Simulation summary

| crystal | functional | remark | reaction energy relative to isolated adsorbed species, without coadsorbate interactions [eV] |
|---|---|---|---|
| cyclo[CCHCHCHCH]_ads → cyclo[CCCHCHCH]_ads + H_ads at the ruthenium (10-11) surface | rev-vdW-DF2 | not checked against measurements | -0.11 |